Compound & Symmetry & System & Theory & Remark & Electron band mass [m_e] & experimental value \\
\hline
MgPb$_2$S$_2$Se & P-3m1 & - & HISS & - & 0.28 & - \\
I$_6$InLu & C2 & 2D sheet, N = 2 layers & PBEsol+D3 & - & 0.84 & - \\
CaMgS2 & Cmcm & - & rev-vdW-DF2 & - & 0.31 & - \\
silicon carbide & P4$_2$/mnm & - & DFT-LDA & - & 0.36 & SiC (α, wurtzite, P63mc): electron mass 0.6 m_e \\
I$_7$Ta$_3$Te & P6$_3$mc & - & HSE06+D3(BJ) & - & 0.97 & - \\
AtCdCl & C2 & - & r2SCAN meta-GGA & - & 0.33 & - \\
ordered GeS$_{0.5}$Se$_{0.5}$ & Pmc2$_1$ & 2D sheet, N = 2 layers & DFT-LDA & doubtful & 1.76 & - \\
BeHg2Te3 & Cmc21 & - & r²SCAN+rVV10 & - & 0.07 & - \\
AlGa$_2$InS$_6$ & C2/c & - & DFT-LDA & - & 0.15 & - \\
MoSSe & R3m & - & DFT-LDA & - & 0.61 & - \\
LiNbO3-type zinc metastannate & - & - & DFT (PBEsol) & - & 0.19 & - \\
CuHfNS & R-3m & - & r²SCAN+D3(BJ)-ATM & - & 0.80 & - \\